Calculated properties

Compound & Case & Method & Remark & Indium-115 quadrupolar coupling C_Q [MHz] \\
\hline
amorphous InGaZnO$_{4}$ generated with a cooling rate of 270 K/ps & In atom (bonded to 5 O; 3.53 Å from the defect) at an O vacancy (charge 0; the missing O was bonded to 2 In and 2 Zn; nearest metals In at 1.4 Å, Zn at 2.0 Å, Zn at 2.0 Å, Zn at 3.3 Å and Ga at 3.3 Å) & HSE06 on r2SCAN geometries & such values missed their lab check, which had only other elements; a learned potential made the glass; the structure isn't a minimum in HSE06; includes a lasting rearrangement of the glass & -184 \\